crystal; symmetry; system; method; result
WTiGe2; P-6m2; -; r²SCAN; "basal-plane ρλ 10.07 10⁻¹⁶ Ω m²; ρλ product along [001] 23.70 10⁻¹⁶ Ω m²"
GaPtRh2; P4/mmm; on the lattice of Rh2PtSn; r²SCAN; "basal-plane ρλ 9.049 10⁻¹⁶ Ω m²; ρλ product along [001] 7.535 10⁻¹⁶ Ω m²"
MgTiCuPt; I-4m2; on the lattice of MgTiIrPt; r²SCAN; "basal-plane ρλ 11.66 10⁻¹⁶ Ω m²; ρλ product along [001] 16.36 10⁻¹⁶ Ω m²"
AuPd; P-3m1; -; GGA-PBEsol; "basal-plane ρλ 7.338 10⁻¹⁶ Ω m²; ρλ product along [001] 14.27 10⁻¹⁶ Ω m²"
CuScTi4; P4/mmm; -; GGA-PBEsol; "basal-plane ρλ 12.17 10⁻¹⁶ Ω m²; ρλ product along [001] 21.21 10⁻¹⁶ Ω m²; νH 0.306; isotropic aggregate VP 5.697 km s⁻¹; transverse acoustic velocity vT in polycrystalline form 3.010 km s⁻¹; ΘD (elastic) 390.8 K"
PdCu; R-3m; on the lattice of PdAg; r²SCAN; "basal-plane ρλ 8.026 10⁻¹⁶ Ω m²; ρλ product along [001] 12.59 10⁻¹⁶ Ω m²"
In2Ni2SbSn; P-4m2; -; GGA-PBEsol; "basal-plane ρλ 13.57 10⁻¹⁶ Ω m²; ρλ product along [001] 19.08 10⁻¹⁶ Ω m²; νH 0.326; isotropic aggregate VP 4.130 km s⁻¹; transverse acoustic velocity vT in polycrystalline form 2.098 km s⁻¹; ΘD (elastic) 259.6 K"
Ta3Nb2Au; P4/mmm; -; GGA-PBEsol; "basal-plane ρλ 7.417 10⁻¹⁶ Ω m²; ρλ product along [001] 14.54 10⁻¹⁶ Ω m²; νH 0.370; isotropic aggregate VP 4.382 km s⁻¹; transverse acoustic velocity vT in polycrystalline form 1.992 km s⁻¹; ΘD (elastic) 257.6 K"
In3LaPd; I4mm; -; GGA-PBEsol; "basal-plane ρλ 14.80 10⁻¹⁶ Ω m²; ρλ product along [001] 17.54 10⁻¹⁶ Ω m²; νH 0.374; isotropic aggregate VP 3.569 km s⁻¹; transverse acoustic velocity vT in polycrystalline form 1.601 km s⁻¹; ΘD (elastic) 185.8 K"
NbTa4W; P4/mmm; -; GGA-PBEsol; "basal-plane ρλ 4.522 10⁻¹⁶ Ω m²; ρλ product along [001] 9.342 10⁻¹⁶ Ω m²; νH 0.364; isotropic aggregate VP 4.349 km s⁻¹; transverse acoustic velocity vT in polycrystalline form 2.008 km s⁻¹; ΘD (elastic) 260.8 K"
MoPdTi2; P4/mmm; -; N12; "basal-plane ρλ 11.19 10⁻¹⁶ Ω m²; ρλ product along [001] 16.36 10⁻¹⁶ Ω m²"
Hf2MoZr; P4/mmm; on the lattice of ZrTi2Mo; r²SCAN; "basal-plane ρλ 4.872 10⁻¹⁶ Ω m²; ρλ product along [001] 9.355 10⁻¹⁶ Ω m²"